{"formula": "α-cristobalite SiO2(101) with a single-silanol density of 4.9 nm⁻²", "case": "band of the torsion of OH bonded to Si (mixed with the bend of OH bonded to Hf; one mode per cell) at the reacting site after the step Hf-O-H* + Ti(OMe)4 → Hf-O-Ti(OMe)3* + MeOH (earlier: HfCl4 binds at O-H and loses Cl as HCl, then H2O replaces the grafted group's Cl with OH, releasing HCl (three times)), cell area 1.6 nm²", "xc": "rev-vdW-DF2", "remark": "not checked against measurements; the product may have lower forms", "integrated IR absorption intensity per cell, polarised along the surface normal [km/mol]": 2.1}
{"formula": "β-Si3N4(0001) with 6.0 NH2/nm² and 6.0 NH/nm²", "case": "band of the N-H stretch of hydrogen-bonded NH2 bonded to Si (the lower in wavenumber of 2 such; one mode per cell) at the reacting site after the step N-Hf(NH2)(NMe2)2* + NH3 → N-Hf(NH2)2(NMe2)* + HNMe2 (earlier: Hf(NMe2)4 binds at N-H and loses NMe2 as HNMe2, then NH3 replaces the grafted group's NMe2 with NH2, releasing HNMe2), cell area 1.5 nm²", "xc": "rev-vdW-DF2", "remark": "not checked against measurements; the product may have lower forms", "integrated IR absorption intensity per cell, polarised along the surface normal [km/mol]": 56}
{"formula": "Si(111), with one OH on each top Si atom", "case": "band of the bend of OH bonded to Si (mixed with the motion of the slab's own bonds; Si-O stretch of OH bonded to Si; 9 modes per cell), 1.2 nm² cell", "xc": "r2SCAN+rVV10", "remark": "not checked against measurements; an idealized termination", "integrated IR absorption intensity per cell, polarised along the surface normal [km/mol]": 320}